Q: What does HISS give for V_O with added S near the a-La₂O₃/a-SiO₂ interface (1.8 angstroms inside the La₂O₃ (amorphous) from interface 1) (remark: one site in one model; shallow levels aren't counted; the passivant doesn't stay bonded at the defect; the defect moves or rebonds away from this site; includes a wider rearrangement of the stack; a more oxidized form may be more stable; its depth differs with its charge)?
A: The stable charge state at the a-La₂O₃ VBM is 6 e and the q(EF = E_CBM), a-La₂O₃ is 0.00 e.